First-principles data

## Ti3Nb2Mo (20-1) surface (space group C2/m, no. 12)
r2SCAN results
work function φ: 3.52 eV

## HfMoSi (101) surface (space group Pnma, no. 62)
r²SCAN+rVV10 results
work function φ: 3.94 eV

## La3CSb (10-10) surface (space group P63/mmc, no. 194)
r2SCAN results
work function φ: 2.98 eV

## Na2ZnIn3 (01-12) surface (space group R-3m, no. 166)
r2SCAN results
work function φ: 3.48 eV